At the PBEsol+D3 level, SrCu₂O₂ (strontium copper oxide) (I4₁/amd) (+2% uniaxial strain along [001]) shows an energy relative to the unstrained cell of 3.118 meV/atom and a uniaxial stress, positive in tension of 3.172 GPa.
According to MACE-MPA-0 (machine-learned potential), ScInAl₂N₄ (scandium indium aluminum nitride) (C2/m) (+1% biaxial strain in the (001) plane) has an energy relative to the unstrained cell of 2.430 meV/atom and a mean in-plane stress, positive in tension of 3.698 GPa.
According to rVV10, HfSeTe (P3m1) (+3% biaxial strain in the (0001) plane, other dimensions held) has an energy relative to the unstrained cell of 15.41 meV/atom and a mean in-plane stress, positive in tension of 2.839 GPa.
According to r2SCAN+D4, SrThCl6 (R-3) (+2.25% shear strain between [11-20] and [0001]) has an energy relative to the unstrained cell of 0.578 meV/atom and a shear stress of 0.257 GPa.
At the PET-OMAD-S+D3(BJ) (machine-learned potential) level, HRhS₂ (Pmn2₁) (+2% biaxial strain in the (010) plane) (remark: doubtful: it relaxed to a cell whose proportions differ from the given one's by over 8%) shows an energy relative to the unstrained cell of 6.199 meV/atom and a mean in-plane stress, positive in tension of 3.370 GPa.
According to BEEF-vdW, CdSiPBi (I2₁2₁2₁) (+2.4% uniaxial strain along [010]) has an energy relative to the unstrained cell of 2.009 meV/atom and a uniaxial stress, positive in tension of 1.007 GPa.
According to r2SCAN+rVV10, SrCaAuSb (strontium calcium gold antimonide) (F4̄3m) (-0.75% uniaxial strain along [100]) has an energy relative to the unstrained cell of 0.295 meV/atom and a uniaxial stress, positive in tension of -0.407 GPa.
According to PET-OMat-S (machine-learned potential), β1-AlCu₃ (-0.75% uniaxial strain along [111]) has an energy relative to the unstrained cell of 0.568 meV/atom and a uniaxial stress, positive in tension of -1.957 GPa.